First-principles data

reactant-side complex (gas-phase protolysis, NiCl$_{2}$ + CH$_{3}$SH → Ni(CH$_{3}$S)Cl + HCl), spin triplet by ωB97X-D3(BJ) => Ni-Cl internuclear distance for the bond broken in going from reactants to products 2.13 Å, Ni-Cl Mayer bond order (bond broken by the reaction) 0.98, H-S internuclear distance for the bond broken in going from reactants to products 1.34 Å, H-S Mayer bond order (bond broken by the reaction) 0.95, d(Ni–S) for the bond formed by the reaction 2.33 Å, MBO(Ni–S) for the bond formed during the reaction 0.58
reactant complex of the gas-phase ligand exchange Ni(tmeda)Cl2 + Al(CH3)3 → Ni(tmeda)(CH3)Cl + Al(CH3)2Cl, triplet; tmeda: tetramethylethylenediamine by ωB97X-V => Ni-Cl internuclear distance for the bond broken in going from reactants to products 2.28 Å, Ni-Cl Mayer bond order (bond broken by the reaction) 0.64, Al-C internuclear distance for the bond broken in going from reactants to products 1.99 Å, Al-C Mayer bond order (bond broken by the reaction) 0.96, d(Ni–C) for the bond formed by the reaction 3.38 Å, MBO(Ni–C) for the bond formed during the reaction 0.06
reactant complex (RC) for the ligand-exchange reaction NiHCl + AlH$_{3}$ → NiH$_{2}$ + AlH$_{2}$Cl in the gas phase, spin triplet by ωB97X-D3(BJ) => Ni-Cl internuclear distance for the bond broken in going from reactants to products 2.11 Å, Ni-Cl Mayer bond order (bond broken by the reaction) 1.04, Al-H internuclear distance for the bond broken in going from reactants to products 1.76 Å, Al-H Mayer bond order (bond broken by the reaction) 0.46, d(Ni–H) for the bond formed by the reaction 1.65 Å, MBO(Ni–H) for the bond formed during the reaction 0.50
reactant complex (RC) for the ligand-exchange reaction NiCl$_{2}$ + SiH(CH$_{3}$)$_{3}$ → NiHCl + SiCl(CH$_{3}$)$_{3}$ in the gas phase, spin triplet by ωB97X-D3(BJ) => Ni-Cl internuclear distance for the bond broken in going from reactants to products 2.12 Å, Ni-Cl Mayer bond order (bond broken by the reaction) 0.99, Si-H internuclear distance for the bond broken in going from reactants to products 1.55 Å, Si-H Mayer bond order (bond broken by the reaction) 0.60, d(Ni–H) for the bond formed by the reaction 1.70 Å, MBO(Ni–H) for the bond formed during the reaction 0.35